We ran SevenNet-0 (machine-learned potential) on cubic Ca2AgGa intermetallic (space group Fm-3m) and found that its lowest optical phonon frequency at Γ (imaginary shown as negative) is 62.23 cm^-1.
When tetragonal Cu2NiAl3 intermetallic (space group P4/mmm) is calculated with r2SCAN, the basal-plane ρe-ph at room temperature is 6.762 micro-ohm cm, the c-axis resistivity due to electron-phonon scattering at room temperature is 7.519 micro-ohm cm, the electron-phonon coupling strength λ is 0.257 and the average distance an electron travels between collisions at room temperature is 22.02 nm.
When rhombohedral MnFe2Pt intermetallic (space group R-3m) (cell parameters taken from MnFe2Ni) is calculated with r2SCAN, the average distance from each atom to its closest neighbor is 2.542 Å and the average Pt-site bond length (12 nearest neighbors) is 2.609 Å.
When Li2CrInO4 (space group C2/m) is calculated with PBEsol, the ρ_calc is 5.177 g/cm3, the average distance from each atom to its closest neighbor is 2.097 Å, the lattice parameter along the a axis is 5.183 Å, the lattice parameter b is 3.030 Å, the c-axis lattice parameter is 10.11 Å and the β (conventional cell) is 98.69 °.
We ran PBEsol on NiAs-type ScTe (space group P63/mmc) (+2% biaxial strain in the (11-20) plane, other dimensions held) (remark: without LO-TO splitting) and found that its highest phonon wavenumber at q = 0 (without LO–TO splitting) is 211 cm^-1.
When CdZn2Te3 (space group P31m) is calculated with Stillinger-Weber (force field), the C44 is 17.80 GPa, the ν_VRH is 0.319, the vL (polycrystal) is 3.702 km s⁻¹, the polycrystalline transverse sound velocity is 1.911 km s⁻¹ and the Debye characteristic temperature from elastic data is 204.7 K.
When tetragonal In3WTe2 (indium tungsten telluride) (space group I4/mmm) is calculated with HSE06 (remark: doubtful: the cell is unstable against strain in DFT), the C11 is 38.32 GPa, the C12 is 128.5 GPa, the C13 is 6.56 GPa, the C33 is 14.77 GPa and the C44 is 7.90 GPa.
We ran r2SCAN on TeO3 (space group R-3c) (-0.8% biaxial strain in the (10-10) plane) and found that its lowest optical phonon frequency at Γ (imaginary shown as negative) is 225.5 cm^-1, its mean electronic dielectric constant ε∞ is 4.501 and its static refractive index n(0) averaged over directions is 2.122.
We ran vdW-DF2 on cubic Mg3GaO (magnesium gallium oxide) (space group Pm-3m) (remark: without LO-TO splitting) and found that its highest phonon wavenumber at q = 0 (without LO–TO splitting) is 348 cm^-1.
We ran rev-vdW-DF2 on CuTlTe2 (space group I-42d) (-1% biaxial strain in the (001) plane) and found that its DOS within ~0.2 eV of EF is 0.126 states/eV per atom.
When Zn4Te3Se (space group P-43m) is calculated with r2SCAN, the conduction-band effective mass is 0.12 m_e.
We ran EAM (force field) on monoclinic ordered Zr0.5Ti0.5Ta5 (space group C2/m) and found that its polycrystalline transverse sound velocity is 2.081 km s⁻¹ and its Debye characteristic temperature from elastic data is 263.9 K.